First-principles data

the reaction BH2* → BH* + H* on Mo(321); RPBE//rev-vdW-DF2; activation barrier from the adsorbed reactant: 0.35 eV
reaction OH* → H* + O* on Ni/Si-terminated NiSi(010) (axes b < a < c); optB88-vdW//rev-vdW-DF2 (remark: the same calculation in rev-vdW-DF2 missed its lab check); activation barrier from the adsorbed reactant: 1.04 eV
decomposition of adsorbed cyclo[CCHCHCHCH] to adsorbed cyclo[CCCHCHCH] and adsorbed H on Si-terminated PtSi(011) (cell axes b < a < c); optB88-vdW//rev-vdW-DF2 (remark: the same calculation in rev-vdW-DF2 missed its lab check); activation barrier from the adsorbed reactant: 1.39 eV
the reaction SiH2I2* → SiH2I* + I* on Si-terminated CoSi2(111); optB88-vdW//rev-vdW-DF2 (remark: the same calculation in rev-vdW-DF2 missed its lab check); activation barrier from the adsorbed reactant: 0.46 eV; energy of the transition state relative to the gas-phase reactant: -0.17 eV
elementary step WO(CH3)F3* + * → WOF3* + CH3* on W(110); RPBE//rev-vdW-DF2; activation barrier from the adsorbed reactant: 0.60 eV
conversion of Ti(CH3C(CH2)CH3)Br3* to TiBr3* plus CH3C(CH2)CH3* on the Al3Ti(110) slab terminated by aluminum; rev-vdW-DF2 (remark: this method missed its lab check); activation barrier from the adsorbed reactant: 0.48 eV
the reaction SiHCl2* → SiCl2* + H* on Si-terminated C49-TiSi2(021) (axes a < c < b); rev-vdW-DF2 (remark: this method missed its lab check); activation barrier from the adsorbed reactant: 0.46 eV
dissociation of adsorbed C2H4 into 2 adsorbed CH2 on Ir(111); r2SCAN+rVV10//rev-vdW-DF2 (remark: the same calculation in rev-vdW-DF2 missed its lab check); activation barrier from the adsorbed reactant: 1.45 eV; energy of the transition state relative to the gas-phase reactant: -0.15 eV
reaction Al(CH3CH(CH2)CH3)(N(CH3)2)* → Al(N(CH3)2)* + CH3CH(CH2)CH3* on Al-terminated Al3Ta(110); optB88-vdW//rev-vdW-DF2 (remark: the same calculation in rev-vdW-DF2 missed its lab check); activation barrier from the adsorbed reactant: 1.03 eV
the reaction SiH3* → SiH2* + H* on Ru(0001); r2SCAN+rVV10//rev-vdW-DF2 (remark: the same calculation in rev-vdW-DF2 missed its lab check); activation barrier from the adsorbed reactant: 0.01 eV
SiHF2_ads → SiHF_ads + F_ads on silicon-terminated Mo3Si(110); optB88-vdW//rev-vdW-DF2 (remark: the same calculation in rev-vdW-DF2 missed its lab check); activation barrier from the adsorbed reactant: 0.51 eV
the reaction SiClF2* → SiClF* + F* on Mo/Si-terminated tetragonal MoSi2(110); RPBE//rev-vdW-DF2; activation barrier from the adsorbed reactant: 0.77 eV
WOCl4* → WCl4* + O* on the Si-terminated tetragonal WSi2(112) surface; RPBE//rev-vdW-DF2 (remark: the surface itself rearranges; a lower path, on which other bonds change too, may exist; a reactant or product has no intact minimum); activation barrier from the adsorbed reactant: 1.24 eV; energy of the transition state relative to the gas-phase reactant: 0.41 eV
SiH2OC(CH3)(CHC(CH3)(O))* → acac* + SiH2* on the Si-terminated NiSi2(111) surface, acac: acetylacetonate; rev-vdW-DF2 (remark: this method missed its lab check); activation barrier from the adsorbed reactant: 1.12 eV
decomposition Al(CH3)2ClI* → Al(CH3)2Cl* + I* over Al-terminated γ-TiAl(110); RPBE//rev-vdW-DF2; activation barrier from the adsorbed reactant: 0.74 eV
IrCl(CO)* fragmentation step giving IrCl* + CO* on an IrAl(110) slab with an Al/Ir mixed termination; optB88-vdW//rev-vdW-DF2 (remark: the same calculation in rev-vdW-DF2 missed its lab check); activation barrier from the adsorbed reactant: 1.03 eV